Within rev-vdW-DF2, tetrachlorosilane (SiCl4) [I-43m, cubic] (at 1 GPa) is found to have an electron effective mass of 0.72 m_0.
Within HSE, Zn2Cd2MgO5 [Cm, monoclinic] is found to have an electron effective mass of 0.24 m_0.
layered LiCrO2 [R-3m] (+1.6% uniaxial strain along [0001]) was studied in WC (remark: not the ground state), where its electron effective mass equals 1.16 m_0.
Ga2Se2Te [I41md] (-0.75% biaxial strain in the (001) plane) was studied in SOGGA, where its electron effective mass equals 0.32 m_0.
Within rev-vdW-DF2, MoW2Se6 [P-6m2, hexagonal] (ε_biax = +1.5% in the (0001) plane, all other strains zero) (remark: doubtful) is found to have an electron effective mass of 0.77 m_0.
Within HISS, BNH2 [P43212] (at 2 GPa) is found to have an electron effective mass of 1.25 m_0.
Within GGA-PBEsol, ZnPb5SeTe5 [P3m1, trigonal] (remark: doubtful: the gap is so narrow that the bands may be inverted) is found to have an electron effective mass of 0.13 m_0.
CdMg2Se2Te [Cmc2_1, orthorhombic] was studied in LAK, where its electron effective mass equals 0.20 m_0.
AgHgPS4 [I-4] (on the lattice of NaHgPS4) was studied in GGA-PBEsol, where its electron effective mass equals 0.19 m_0.
Within GGA-PBEsol, BeCd3S2Te2 [Pm, monoclinic] ((001)-plane biaxial strain: -0.75%) is found to have an electron effective mass of 0.12 m_0.
Measurements on Bi2Te3 (R-3m) find an electron mass of 0.58 m_e (tetradymite, density-of-states). Within HSE06+D3, rhombohedral Bi2Te3 [R-3m] is found to have an electron effective mass of 0.12 m_0.
GaIn3Y4O12 [P-1, triclinic] was studied in r²SCAN, where its electron effective mass equals 0.41 m_0.